DFT results

Task: estimate the HSE06-D3(BJ)//r2SCAN+rVV10 result for the reaction B2H6(g) → BH3* + BH3(g) (dissociative adsorption) at two bonded surface atoms (bare Si and bare Si) on H-covered Si(110) surface, apart from the reacting sites (1.25 nm² simulation cell) (remark: not checked against measurements).
Answer: adsorption energy before reaction (negative if bound) -0.42 eV and reaction energy (from the separated reactants to the separated products) 0.26 eV